First-principles data

r²SCAN predicts that Mg<sub>4</sub>SiS<sub>6</sub> [No. 9] (remark: signs depend on the cell's orientation) has a piezoelectric constant e<sub>11</sub> of -0.29 C m⁻², a piezoelectric constant e<sub>12</sub> of 0.13 C m⁻², a piezoelectric constant e<sub>13</sub> of -0.02 C m⁻², a piezoelectric constant e<sub>15</sub> of -0.17 C m⁻², a piezoelectric constant e<sub>24</sub> of -0.38 C m⁻² and a piezoelectric constant e<sub>26</sub> of 0.23 C m⁻².
HSE06 predicts that electron transport in PrAsS [No. 62] has a S at carrier concentration 1e+18 cm⁻³ and T = 600 K of -42 μV/K, a S at carrier concentration 1e+19 cm⁻³ and T = 600 K of -108 μV/K and a S at carrier concentration 1e+20 cm⁻³ and T = 600 K of -84 μV/K.
r²SCAN+rVV10 gives GaInAg<sub>2</sub>Te<sub>4</sub> [No. 121] a DOS at the Fermi level (SOC included) of 0.003 per eV per atom.
r²SCAN gives GaPtTh [No. 189] a maximum phonon energy of 23 meV.
r²SCAN gives La<sub>2</sub>TeF<sub>4</sub> [No. 166] an average self-force constant of La of 157 N/m, an average self-force constant of Te of 84 N/m and an average self-force constant of F of 82 N/m.
r²SCAN+rVV10 gives kermesite (antimony oxysulfide) a mean phonon frequency ⟨ω⟩ for Sb atoms of 127 cm-1, a mean phonon frequency ⟨ω⟩ for O atoms of 414 cm-1 and a mean phonon frequency ⟨ω⟩ for S atoms of 221 cm-1.
r²SCAN predicts that strontium hexaluminate (SrAl<sub>12</sub>O<sub>19</sub>) [No. 186] has a lattice vibrational free energy at 50 K of 90 meV per atom, a lattice vibrational free energy at 100 K of 89 meV per atom, a lattice vibrational free energy at 200 K of 85 meV per atom, a lattice vibrational free energy at 298 K of 76 meV per atom, a lattice vibrational free energy at 600 K of 17 meV per atom and a lattice vibrational free energy at 1000 K of -115 meV per atom.
r²SCAN gives yttrium heptatantalate (YTa<sub>7</sub>O<sub>19</sub>) [No. 188] (at 300 K) an ω at 50% κ<sub>ph</sub> accumulation of 44 cm-1 and an ω at 90% κ<sub>ph</sub> accumulation of 212 cm-1.
r²SCAN predicts that Cu<sub>3</sub>La<sub>3</sub>Sb<sub>4</sub> [No. 220] has a maximum longitudinal piezoelectric stress coefficient of 0.48 C m⁻², a maximum longitudinal piezoelectric coefficient d<sub>33</sub>* of 4.9 pC/N, a maximum shear piezoelectric charge constant of 8.6 pC/N, a magnitude of the hydrostatic piezoelectric coefficient d<sub>h</sub> of 0.0 pC/N, a longitudinal g<sub>max</sub> of 20.0 mV m/N and a max. thickness-mode k² of 0.7 %.
r²SCAN + SOC gives GaAg<sub>2</sub>BSe<sub>4</sub> [No. 82] a S<sub>undoped</sub>(900 K) of -540 μV/K.
HSE06 + SOC predicts that electrons in Na2CuAs [Cmcm] has a S at carrier concentration 1e+18 cm⁻³ and T = 600 K of -557 μV/K, a S at carrier concentration 1e+19 cm⁻³ and T = 600 K of -362 μV/K, a S at carrier concentration 1e+20 cm⁻³ and T = 600 K of -182 μV/K and a S at carrier concentration 1e+21 cm⁻³ and T = 600 K of -62 μV/K.
r²SCAN predicts that Ca3In2O6 [Pmc21] has an ε<sub>s</sub> of 15.